DFT results

compound; system; method; remark; quadrupole coupling C_Q of ¹¹⁵In [MHz]; field-gradient asymmetry η
a-InGaZnO4 obtained at a quenching rate of 3 K ps⁻¹; "In atom (bonded to 5 O; 3.74 Å from the defect) at an O vacancy (charge 0; the missing O was bonded to 1 In, 1 Ga and 2 Zn; nearest metals Ga at 1.5 Å, Zn at 1.5 Å, In at 2.2 Å, Zn at 2.5 Å and Zn at 3.6 Å)"; r2SCAN meta-GGA; "such values missed their lab check, which had only other elements; a learned potential made the glass"; 344; 0.70